hexagonal MgHf3B8 (magnesium hafnium boride) [#191], spin-orbit: if heavy by the bands' velocities (r2SCAN, with PBEsol's spin-orbit correction) => plasma energy in r2SCAN, with any correction for spin-orbit coupling 2.92 eV
monoclinic Sr2Pt3O8 (strontium platinum oxide) [#12], temperature: 300 by Boltzmann equation in PET-MAD, on a structure that the potential relaxed and DFT didn't => mean lattice thermal conductivity at 300 K by the Boltzmann equation in a learned potential 10.06 W/(m K), lattice thermal conductivity in its best direction at 300 K by the Boltzmann equation in a learned potential 12.08 W/(m K), lattice thermal conductivity in its worst direction at 300 K by the Boltzmann equation in a learned potential 6.40 W/(m K), ratio of the best direction's lattice thermal conductivity to the worst's at 300 K by the Boltzmann equation in a learned potential 1.89, mean lattice thermal conductivity with one isotope of each element at 300 K by the Boltzmann equation in a learned potential 10.11 W/(m K), mean width of the phonons, as a share of their frequency, at 300 K by the Boltzmann equation in a learned potential 0.95 %
monoclinic Ag6PbSnGe6Si2P12 [#8] by DFT-r2SCAN => bulk modulus 73 GPa
zircon (ZrSiO4) by r2SCAN with the gap of HSE06, with independent particles => film's extinction coefficient k at 193 nm 0.00, film's refractive index n at 193 nm 2.38
rhombohedral MoO3 (molybdenum oxide) [#161], gap: G0W0, wavelength: 193, thickness: 500 by G0W0@r2SCAN => calculated band gap by G0W0 to which the spectrum is moved 3.92 eV; vs experiment: MoO3 (Pnma): band gap 2.9 eV (crystalline)
chalcopyrite CuAlTe2 by DFT-r2SCAN => calculated least direct gap 1.65 eV, calculated band gap with spin-orbit coupling 1.51 eV; vs experiment: band gap 2.06 eV (chalcopyrite, 300 K), band gap 2.06 eV
rhombohedral ScNb3O6 (scandium niobium oxide) [#148] by r2SCANh => energy of formation -2.9 eV/atom
cubic K2TaSbO6 [#225] by G0W0@r2SCAN, with spin-orbit coupling where it matters, at 300 K => density-of-states mass of the electrons by G0W0 0.77 mₑ
orthorhombic Ni-Ga-Al compound Ni2GaAl [#25] by a learned potential, on a structure that the potential relaxed and DFT didn't => volume by a learned potential, on a structure that it relaxed and DFT didn't 13.95 Å³ per atom, formation energy by a learned potential, on a structure that it relaxed and DFT didn't -0.465 eV per atom, energy above rivals by a learned potential, on a structure that it relaxed and DFT didn't 107 meV per atom
tetragonal Hf5CN4 [#87] by DFT-r2SCAN => net moment 0.0 μB/atom
monoclinic Nb5TcNi2B6 (niobium technetium nickel boride) [#8] by DFT-r2SCAN => density 8.03 g/cm³, energy above competing phases 48 meV/atom, cohesive energy 6.73 eV/atom, states at Fermi level 0.42 per eV per atom
triclinic K5Ge2Se5 [#2] by r2SCAN+rVV10 => energy of formation -1.1 eV/atom
triclinic K3Na2AlGe2S8 [#1] by DFT-HSE06 => calculated least direct gap 3.73 eV
tetragonal InGaAl2N4 (indium gallium aluminum nitride) [#115] by DFT-r2SCAN => density 5.18 g/cm³, energy above competing phases 59 meV/atom, cohesive energy 4.89 eV/atom
CaPo [Fm-3m], temperature: 300, bands: hse06, carriers: electrons, doping: 19 by perturbation theory (r2SCAN) => electronic permittivity, as AMSET was given it 6.8
NiAs-type MgSe by r2SCAN+rVV10 => shear modulus 39 GPa, Young's modulus 98 GPa
monoclinic Li2MgNb4O8 (lithium magnesium niobium oxide) [#10], temperature: 300, grain: 20 by DFT-r2SCAN => lattice thermal conductivity along c at 300 K by the Boltzmann equation in r2SCAN 5.50 W/(m K)
tetragonal Cu3Hg2Ga3Ge4Te16 [#81] by DFT-r2SCAN => bulk modulus 31 GPa
orthorhombic Ti2O3 (titanium oxide) [#62] by r2SCAN+U => density 4.52 g/cm³; vs experiment: Ti2O3 (corundum type, R-3c): density 4.57 g/cm³ (X-ray diffraction)
orthorhombic CuPtO2 (copper platinum oxide) [#53], temperature: 300, grain: 50 by Boltzmann equation in PET-OMat, on a structure that the potential relaxed and DFT didn't => mean lattice thermal conductivity at 300 K by the Boltzmann equation in a learned potential 26.94 W/(m K), lattice thermal conductivity in its best direction at 300 K by the Boltzmann equation in a learned potential 34.37 W/(m K), lattice thermal conductivity in its worst direction at 300 K by the Boltzmann equation in a learned potential 18.68 W/(m K), ratio of the best direction's lattice thermal conductivity to the worst's at 300 K by the Boltzmann equation in a learned potential 1.84, mean lattice thermal conductivity with one isotope of each element at 300 K by the Boltzmann equation in a learned potential 27.34 W/(m K), mean width of the phonons, as a share of their frequency, at 300 K by the Boltzmann equation in a learned potential 1.17 %
ScHfTe3 [Imm2] by DFT-r2SCAN => spin polarisation of the current, negative for the minority spin 0.00 %, lowest plasma frequency of any direction 2.21 eV, highest plasma frequency of any direction 3.92 eV, resistivity times mean free path 24.9 10⁻¹⁶ Ω m², resistivity times mean free path, along the best axis 17.0 10⁻¹⁶ Ω m², resistivity times mean free path, along the worst axis 48.2 10⁻¹⁶ Ω m²
orthorhombic Pt3S2 (platinum sulfide) [#71] by r2SCAN+rVV10 => net moment 0.0 μB/atom
orthorhombic Ba3Be4Si4B4O21 [#31] by DFT-HSE06 => calculated least direct gap 7.82 eV
SiC [P63] by DFT-HSE06 => calculated least direct gap 3.38 eV, density 3.20 g/cm³, energy above competing phases 39 meV/atom; vs experiment: SiC (4-layer polytype, P63mc): density 3.21 g/cm³ (ceramic, sintered, mixed 4H/6H, powder with 0.6 wt% O); SiC (cubic, F-43m): smallest direct gap 6.0 eV (300 K)